DFT results

| Formula | Case | Method | Activation barrier relative to the adsorbed reactant [eV] |
|---|---|---|---|
| reaction Ir(Me-amd)* → Ir(CH3NC(CH2)NCH3)* + H* on Si-terminated IrSi(011) (axes b < a < c) | Me-amd: N,N'-dimethylacetamidinate | RPBE//rev-vdW-DF2 | 1.47 |